{"compound": "zinc-blende Si0.5Ge0.5", "system": "platinum on the silicon site (Pt(Si)), an ordered alloy, charge +2, atom: Si with 4 Ge at 2.39 to 2.42 Å, 4.0 Å from the defect", "method": "HSE06 ΔSCF on r²SCAN geometries", "remark": "such values missed their lab check; one k-point can split like atoms by about 0.3 eV; the frozen core may make Si's shifts 10 to 20% too large", "core-level Si 2p binding-energy shift (relative to the perfect crystal) [eV]": 0.44}
{"compound": "the reaction RhCl(CO)2* → Rh(CO)2* + Cl* on Rh(111) precovered with 15.9 Zn per nm²", "system": "1.01 nm² cell", "method": "rev-vdW-DF2", "remark": "this method missed its lab check on clean surfaces' barriers", "energy of the transition state relative to the gas-phase reactant [eV]": -2.12, "energy of the transition state less that on the clean surface, both relative to the gas [eV]": 1.22}
{"compound": "hydrogen-passivated Si(100)-2×1 surface with a single H on every dimer atom", "system": "O atom (bonded to Mo, and to Si of the surface) of intact adsorbed MoOCl4, adsorbate coverage of 0.85 per nm²", "method": "PBEsol ΔSCF on r²SCAN+rVV10 geometries", "remark": "not checked against measurements; partly dissociated, with a bond stretched by over 18%; at best metastable, as a reacted form is lower; a bond of the surface opens", "core-level O 1s binding-energy shift (relative to O bonded to Mo in gaseous MoOCl4) [eV]": -3.35}
{"compound": "6-cation-layer rutile (P42/mnm) TiO2(110) slab in vacuum", "system": "(2×1) surface supercell, unpassivated, 2 Sc_Ti + 1 V_O per 38 Å², dopants in the top cation layer", "method": "r²SCAN+rVV10", "remark": "not checked against measurements", "solution energy (taking up bixbyite Sc2O3 and giving off rutile TiO2) [eV per Sc]": 0.755, "change on doping in the vacuum-level step (face near the dopants minus far face) [eV]": -0.67}
{"compound": "gas-phase dissociation PMe2(SiMe3)⁺ → PMe2 + SiMe3⁺", "method": "ωB97M-V//ωB97X-D3(BJ)", "remark": "not checked against measurements", "dissociation energy at 0 K [eV]": 1.89}
{"compound": "oxygen vacancy near the a-HfO2/a-SiO2 interface (model 2)", "system": "5.3 Å into the amorphous SiO2 from interface 1, total charge 0, reaction: Si-Si + H2O → Si-OH + H-Si", "method": "r2SCAN meta-GGA", "remark": "one path at one site in one model; not checked against measurements", "energy of the initial state relative to the neutral site alone and H2O in the gas [eV]": -0.29, "energy of the transition state relative to the neutral site alone and H2O in the gas [eV]": 0.69, "energy of the final state relative to the neutral site alone and H2O in the gas [eV]": -2.11}
{"compound": "unsupported (110) thin film of fluorite-structured CeO2 (Fm-3m) with 8 cation layers", "system": "with 2 adsorbed HCl per face in a 42 Å² surface unit cell", "method": "r²SCAN+rVV10", "remark": "not checked against measurements; sensitive to the arrangement of H", "magnitude of the difference between its faces' vacuum levels [eV]": 0.20, "change in ionisation energy from the bare film (from the bulk band edge, mean of both faces) [eV]": 2.20}
{"compound": "a-InGaZnO (In:Ga:Zn = 1:4:1)", "system": "Ga atom (bonded to 4 O; 3.29 Å from the defect) at interstitial H (charge -1; as H on metal; nearest metals Ga at 1.8 Å, In at 1.9 Å, Ga at 2.2 Å, Ga at 3.2 Å and Ga at 3.3 Å)", "method": "r2SCAN meta-GGA", "remark": "not checked against measurements; a learned potential made the glass; usually not the lowest form at this charge; includes a lasting rearrangement of the glass; without the cell's charged background, about 0.2 eV higher per unit of positive charge; with the core hole its sign may differ", "initial-state Ga 1s binding-energy shift (relative to its element's mean in the defect-free film) [eV]": 0.17, "initial-state Ga 1s binding-energy shift (relative to the same atom without the defect) [eV]": 0.20}
{"compound": "indium zinc oxide (amorphous, 5 In per 1 Zn)", "system": "O atom (bonded to 3 In; 3.34 Å from the defect) at interstitial H (charge +1; as a hydroxyl; nearest metals In at 2.6 Å, In at 2.7 Å, In at 2.8 Å, In at 2.9 Å and In at 3.0 Å)", "method": "HSE06 on r²SCAN geometries", "remark": "such values missed their lab check; a learned potential made the glass", "quadrupole coupling C_Q of ¹⁷O [MHz]": 5.93}
{"compound": "a-InGaZnO (In:Ga:Zn = 2:1:3)", "system": "O atom (neighbours In at 2.00 Å (which has 6 O), In at 2.10 Å (6 O), In at 2.10 Å (5 O); 3.4 Å from the defect) at an O vacancy (charge 0; the missing O was bonded to 2 In and 2 Zn; nearest metals Zn at 1.6 Å, In at 1.7 Å, In at 2.4 Å, Zn at 2.4 Å and Zn at 3.7 Å), 1 eV smearing, energy calibration from the experimental ZnO peak position", "method": "r²SCAN with half a core hole", "remark": "such values missed their lab check; a learned potential made the glass", "onset of the O K-edge absorption (where the cross-section reaches 0.25 Mb) [eV]": 531.13, "centroid of the O K-edge absorption (over 528 to 548 eV) [eV]": 538.45, "peak energy of the O K-edge absorption (1st of 3 peaks) [eV]": 533.2, "peak energy of the O K-edge absorption (2nd of 3 peaks) [eV]": 539.3, "peak energy of the O K-edge absorption (3rd of 3 peaks) [eV]": 543.8}
{"compound": "bare β-Si3N4(0001)", "system": "C atom (in CHF; bonded to H and F, and to N of the surface) of reacted CHF3 (split into CHF (on N) and 2 × F (on Si)), coverage 0.67 per nm²", "method": "HSE06 ΔSCF on r²SCAN+rVV10 geometries", "remark": "its lab check passed, but had no case like this; the surface is metastable, as it has a lower form; other products may be lower; less sure, as electrons probably drifted into a level that the hole pulls down", "core-level C 1s binding energy (from the vacuum level of the adsorbate-free surface, calibrated to one measured line) [eV]": 294.63}
{"compound": "otherwise pristine mixed-dimer GaP(001)(2×4)", "system": "reaction AsH2C(CH3)3(g) + Cl* → AsHC(CH3)3* + HCl(g) (exchange with a surface group; the molecule's H atom bonds to the surface group's Cl atom, and the rest of the molecule stays on the surface) at a surface Ga atom, H* on a neighboring P, 2.36 nm² periodic cell", "method": "HSE06-D3(BJ)//r²SCAN+rVV10", "remark": "its k-points omit Γ, so the gap may be too wide", "lowest unoccupied level of the slab (after the step, with any gaseous product gone, relative to vacuum) [eV]": -3.13}
{"compound": "anatase TiO2:Y (2 Y replacing Ti, 1 O vacancy, 24-formula-unit cell)", "system": "lowest-energy configuration located, no residual stress, space group Pm, ideal anatase a ≤ b, single domain, 0 K, constant-strain (clamped) conditions", "method": "r²SCAN+rVV10 with PBEsol's Born charges and ε∞", "remark": "this method missed its lab check; seems to include a switch that may be irreversible; the cell is polar, so this may be a frozen ferroelectric's response", "permittivity between fields of ±1 MV/cm (along b)": 90.4, "polarization induced by 1 MV/cm (along b, in the stiffer sense) [μC/cm²]": 4.53, "energy density stored at 1 MV/cm (along b, in the stiffer sense) [J/cm³]": 2.23, "polarization induced by 1 MV/cm (along b, in the softer sense) [μC/cm²]": 11.30, "energy density stored at 1 MV/cm (along b, in the softer sense) [J/cm³]": 2.66}
{"compound": "indium gallium oxide (amorphous, 1 In per 5 Ga)", "system": "Ga atom (bonded to 4 O at 1.82 to 2.00 Å), defect-free, melt-quenched sample 5", "method": "r2SCAN meta-GGA", "remark": "such values missed their lab check; a learned potential made the glass", "quadrupole coupling C_Q of ⁷¹Ga [MHz]": 29.3, "field-gradient asymmetry η": 0.76}
{"compound": "a-InGaZnO (In:Ga:Zn = 2:3:1)", "system": "Ga atom (neighbours O at 1.88, 1.92 and 1.95 Å; H at 1.51 Å; nearest metal Ga at 3.05 Å; 1.51 Å from the defect) at an O vacancy holding one H (charge -1; as H on metal; the missing O was bonded to 2 In and 2 Ga; nearest metals In at 1.6 Å, In at 2.1 Å, Ga at 2.2 Å, Ga at 2.3 Å and Zn at 3.4 Å)", "method": "LAK on r²SCAN geometries", "remark": "such values missed their lab check; a learned potential made the glass; metals trap two of the electrons, and in HSE06 such forms are almost never as stable as charge +1; the sign means little, as η is near 1", "quadrupole coupling C_Q of ⁷¹Ga [MHz]": -36.1, "field-gradient asymmetry η": 0.92}
{"compound": "A-La2O3", "system": "hydrogen–silicon defect pair (H(i)–Si(La)), charge -2, atom: O with 1 Si at 1.72 Å and 3 La at 2.50 to 2.77 Å, 1.7 Å from the defect", "method": "HSE06 ΔSCF on r²SCAN geometries", "remark": "such values missed their lab check", "core-level O 1s binding-energy shift (relative to the same site in the perfect crystal) [eV]": 0.52, "core-level O 1s binding-energy shift (relative to the mean over O's sites in the perfect crystal) [eV]": 0.65}